DFT results

formula, symmetry, case, method, remark, semilocal electron affinity [eV], semilocal ionisation energy [eV]
MnGeO4, Pbcn, (110) surface, r2SCAN+rVV10, -, 5.94, 8.18
Sm3AlO6 (10-11) surface, R-3, -, r2SCAN+rVV10, 4f levels left out, 0.33, 5.00